Compound  Case  Functional  Remark  Arrhenius Ea of the reaction from the adsorbed state at 250 °C [eV]  log10 of the surface reaction rate constant relative to the adsorbed state, k in s⁻¹, T = 250 °C  log10 kr (reverse reaction, kr in s⁻¹) at 250 °C  log10 of the fraction of impinging molecules that react at 250 °C
α-cristobalite SiO2(101) slab with 4.9 Si-H terminations per nm² of surface  reaction Si-H* + MoCl5 → Si-Cl* + MoHCl4, 1.63 nm² supercell, gas pressure 10 Pa  transition-state theory on optB88-vdW//r²SCAN+rVV10  r2SCAN+rVV10 missed its lab check on sticking probabilities  0.86  3.7  2.7  -8.5